Crystal & Symmetry & Case & Theory & Remark & Result \\
\hline
HfZrTi3N5 & R3m & C substituting for N (site 3 of 5), 20% C & DFT-HSE06 & - & DOS within ~0.4 eV of E$_F$ 0.285 states/eV per atom \\
(110)-oriented tetragonal La$_3$Zn$_2$Al surface & P4/mmm & film thickness 10.4 Å & HISS+SOC & - & electron work function 2.99 eV \\
MgScZrIr & F-43m & (110) surface, 9.4 Å film & SCAN+rVV10 & - & calculated E$_g$ 0.00 eV \\
MAX-phase Ti$_2$GaC & - & substitutional Mg on the Ti site, substituted fraction x = 1/16 & r²SCAN+SOC & doubtful: it includes the strain energy of another functional's geometry & ΔE$_{sub}$ 2.40 eV \\
InGa5Al2N8 & P-4m2 & neutral N vacancy (next to 1 Al, 2 Ga and 1 In), 32-atom cell, from the pure elements & DFT-PBEsol & - & defect formation energy 3.40 eV \\
trigonal Rb$_2$NaMnH$_6$ & P$\bar{3}$m1 & neutral Rb vacancy, 60 atoms per supercell & DFT-PBEsol & doubtful: differences from other cells or methods may come from unequal k-meshes, smearings or other settings & maximum local spin moment 1.876 μ_B \\
chalcopyrite ZnGeP$_2$ & - & substitutional Pt on the Ge site, substituted fraction x = 1/8 & DFT-PBEsol & - & ΔE$_{sub}$ 0.74 eV \\
monoclinic Mg$_2$Hg$_2$Zn$_3$CdS$_8$ & Pm & - & DFT-PBEsol & doubtful: it relaxed to a cell whose proportions differ from the given one's by over 8% & electron effective mass 0.13 m₀ \\